Computed values

Crystal  Space group  System  Functional  Median photon energy of the optical transitions [eV]
Mg3ZnSe2S2  Cmm2  1 + 1 superlattice  PBEsol+D3  6.207
In2SeS  P2/m, #10  superlattice with 1/1 periodicity  r2SCANh  4.737
cubic LaAlO3  Pm-3m, #221  -  DSH  11.58
CuHg2BSe2S2  P-4, #81  superlattice with 2/2 periodicity  HSE06  4.410
CdHgO2  P2_1/c, #14  superlattice with 2/2 periodicity  r2SCAN+D3(BJ)  4.943
Mg2HgAs2  P3m1  -  EV93  2.617
tetragonal KNbO3  -  -  PBEsol  5.275
Ga2S2Te  I4_1md, #109  -  HSE06  6.427
BaMg2Sb2  I4/mmm  -  SG4  2.690
LaYZn2As2O2  P2_1/m, #11  superlattice with 2/2 periodicity  PBEsol  3.846
post-perovskite MgGeO3  -  -  revM11  19.38
GeSe2  P42/nmc  -  r2SCAN+D3(BJ)  5.007